First-principles data

According to r2SCAN on HSE06 geometries, F_i-F_i in wurtzite gallium mononitride (charge -1, spin 1/2, about Cs symmetry, nucleus: N with 3 Ga at 1.90 to 1.96 Å, with the most spin) has a quadrupole coupling eQVzz/h of ¹⁴N of 3.78 MHz and a net spin on the atom (in its Voronoi cell) of 0.793 electrons.
According to r2SCAN on HSE06 geometries, the Sb_N defect in beta-trisilicon tetranitride (charge -3, spin 1/2, on the N site with 3 Si at a mean 1.74 Å, about C1 symmetry, nucleus: N with 3 Si at 1.71 to 1.82 Å, 4.61 Å from the atom with the most spin) (remark: this charge is never the stable one) has a quadrupole coupling eQVzz/h of ¹⁴N of -2.29 MHz and a net spin on the atom (in its Voronoi cell) of 0.029 electrons.